First-principles data

| Formula | Space group | Method | Result |
|---|---|---|---|
| cubic Y₂RuAg | Fm-3m | r²SCAN | average atomic basin volume of yttrium from Bader analysis 15.6 Å^3; average atomic basin volume of ruthenium from Bader analysis 29.6 Å^3; average atomic basin volume of silver from Bader analysis 24.9 Å^3 |
| Zr2Ni2Ge | P4/mbm | r²SCAN | average atomic basin volume of zirconium from Bader analysis 13.8 Å^3; average atomic basin volume of nickel from Bader analysis 15.8 Å^3; average atomic basin volume of germanium from Bader analysis 20.7 Å^3 |
| monoclinic KPuSnTe₃ | P2₁/m | r2SCAN+rVV10 | average atomic basin volume of potassium from Bader analysis 23.0 Å^3; average atomic basin volume of plutonium from Bader analysis 23.2 Å^3; average atomic basin volume of tin from Bader analysis 27.7 Å^3; average atomic basin volume of tellurium from Bader analysis 48.4 Å^3 |
| orthorhombic Ba₆Cu₂Al | Immm | r²SCAN | average atomic basin volume of barium from Bader analysis 38.8 Å^3; average atomic basin volume of copper from Bader analysis 36.7 Å^3; average atomic basin volume of aluminum from Bader analysis 59.3 Å^3 |
| monoclinic C₁₄H₁₉N₃O₃ | P2₁ | r2SCAN+rVV10 | average atomic basin volume of carbon from Bader analysis 9.1 Å^3; average atomic basin volume of hydrogen from Bader analysis 6.1 Å^3; average atomic basin volume of oxygen from Bader analysis 18.0 Å^3; average atomic basin volume of nitrogen from Bader analysis 14.9 Å^3 |
| monoclinic TlCuPS₃ | P2₁/c | r²SCAN | average atomic basin volume of thallium from Bader analysis 31.2 Å^3; average atomic basin volume of copper from Bader analysis 15.1 Å^3; average atomic basin volume of phosphorus from Bader analysis 11.1 Å^3; average atomic basin volume of sulfur from Bader analysis 26.7 Å^3 |
| orthorhombic Hg₂TeI | Ima2 | r2SCAN+rVV10 | average atomic basin volume of mercury from Bader analysis 28.7 Å^3; average atomic basin volume of tellurium from Bader analysis 37.0 Å^3; average atomic basin volume of iodine from Bader analysis 45.3 Å^3 |
| orthorhombic SrSnTeSe | Pmm2 | r2SCAN+rVV10 | average atomic basin volume of strontium from Bader analysis 19.9 Å^3; average atomic basin volume of tin from Bader analysis 28.1 Å^3; average atomic basin volume of tellurium from Bader analysis 46.1 Å^3; average atomic basin volume of selenium from Bader analysis 38.0 Å^3 |
| tetragonal Cs₃RbH₄ | I4/mmm | r2SCAN+rVV10 | average atomic basin volume of cesium from Bader analysis 42.1 Å^3; average atomic basin volume of rubidium from Bader analysis 32.8 Å^3; average atomic basin volume of hydrogen from Bader analysis 20.2 Å^3 |
| monoclinic Pd₃GaSb | P2₁/m | r²SCAN | average atomic basin volume of palladium from Bader analysis 17.9 Å^3; average atomic basin volume of gallium from Bader analysis 14.0 Å^3; average atomic basin volume of antimony from Bader analysis 19.8 Å^3 |
| orthorhombic CaU₂O₆ | Immm | r2SCAN+U | average atomic basin volume of calcium from Bader analysis 11.0 Å^3; average atomic basin volume of uranium from Bader analysis 14.8 Å^3; average atomic basin volume of oxygen from Bader analysis 12.6 Å^3 |
| monoclinic La₃RhNTe | P2₁/m | r2SCAN+rVV10 | average atomic basin volume of lanthanum from Bader analysis 26.3 Å^3; average atomic basin volume of rhodium from Bader analysis 34.7 Å^3; average atomic basin volume of nitrogen from Bader analysis 16.4 Å^3; average atomic basin volume of tellurium from Bader analysis 49.6 Å^3 |
| Na2FeTcF8 | Cmmm | r2SCAN+U | average atomic basin volume of sodium from Bader analysis 8.0 Å^3; average atomic basin volume of iron from Bader analysis 11.4 Å^3; average atomic basin volume of technetium from Bader analysis 10.6 Å^3; average atomic basin volume of fluorine from Bader analysis 15.7 Å^3 |
| tetragonal WPt₅Cu₂ | I4/mmm | r²SCAN | average atomic basin volume of tungsten from Bader analysis 12.4 Å^3; average atomic basin volume of platinum from Bader analysis 16.3 Å^3; average atomic basin volume of copper from Bader analysis 10.5 Å^3 |
| tetragonal BaSr₄Ca₅ | P4/mmm | r²SCAN | average atomic basin volume of barium from Bader analysis 45.7 Å^3; average atomic basin volume of strontium from Bader analysis 36.0 Å^3; average atomic basin volume of calcium from Bader analysis 63.3 Å^3 |
| tetragonal La₂ScPt₄Si₃ | P-4m2 | r²SCAN | average atomic basin volume of lanthanum from Bader analysis 20.7 Å^3; average atomic basin volume of scandium from Bader analysis 10.8 Å^3; average atomic basin volume of platinum from Bader analysis 24.3 Å^3; average atomic basin volume of silicon from Bader analysis 14.2 Å^3 |
| Sr2ErCu2GaO7 | Ima2 | r2SCAN+U | average atomic basin volume of strontium from Bader analysis 16.3 Å^3; average atomic basin volume of erbium from Bader analysis 12.1 Å^3; average atomic basin volume of copper from Bader analysis 9.6 Å^3; average atomic basin volume of gallium from Bader analysis 9.6 Å^3; average atomic basin volume of oxygen from Bader analysis 13.4 Å^3 |
| orthorhombic Sc₂PtSe | Cmcm | r²SCAN | average atomic basin volume of scandium from Bader analysis 10.9 Å^3; average atomic basin volume of platinum from Bader analysis 28.5 Å^3; average atomic basin volume of selenium from Bader analysis 28.7 Å^3 |
| monoclinic Y₄PtAuSe₂ | P2/m | r2SCAN+rVV10 | average atomic basin volume of yttrium from Bader analysis 15.6 Å^3; average atomic basin volume of platinum from Bader analysis 34.8 Å^3; average atomic basin volume of gold from Bader analysis 34.6 Å^3; average atomic basin volume of selenium from Bader analysis 32.0 Å^3 |
| K2HgSe2 | C2/m | r2SCAN+rVV10 | average atomic basin volume of potassium from Bader analysis 23.0 Å^3; average atomic basin volume of mercury from Bader analysis 38.6 Å^3; average atomic basin volume of selenium from Bader analysis 45.3 Å^3 |
| tetragonal Fr₂WF₆ | I4/mmm | r2SCAN+U | average atomic basin volume of francium from Bader analysis 40.1 Å^3; average atomic basin volume of tungsten from Bader analysis 11.0 Å^3; average atomic basin volume of fluorine from Bader analysis 16.8 Å^3 |
| monoclinic Hg₂Mo₅O₁₆ | P2/c | r²SCAN | average atomic basin volume of mercury from Bader analysis 25.8 Å^3; average atomic basin volume of molybdenum from Bader analysis 9.4 Å^3; average atomic basin volume of oxygen from Bader analysis 14.7 Å^3 |
| Rb3TlZn2F8 | P-3m1 | r²SCAN | average atomic basin volume of rubidium from Bader analysis 28.2 Å^3; average atomic basin volume of thallium from Bader analysis 26.2 Å^3; average atomic basin volume of zinc from Bader analysis 11.7 Å^3; average atomic basin volume of fluorine from Bader analysis 18.4 Å^3 |
| triclinic Tl₄Nb₂S₁₁ | P-1 | r2SCAN+rVV10 | average atomic basin volume of thallium from Bader analysis 29.0 Å^3; average atomic basin volume of niobium from Bader analysis 11.9 Å^3; average atomic basin volume of sulfur from Bader analysis 26.5 Å^3 |